Calculated properties

Calculations on the abstraction reaction Zn(C2H5)2 + Cl → Zn(CH3CH)(C2H5) + HCl in the gas phase with ωB97X-D3(BJ) yield a Hirshfeld partial charge on the Zn atom of the first product of 0.45 e, a newly formed Cl–H bond distance in product 2 of 1.28 Å, a BO_Mayer(Cl–H) of the new bond in product 2 of 0.99 and a Hirshfeld partial charge q(Cl) in the second product of -0.13 e.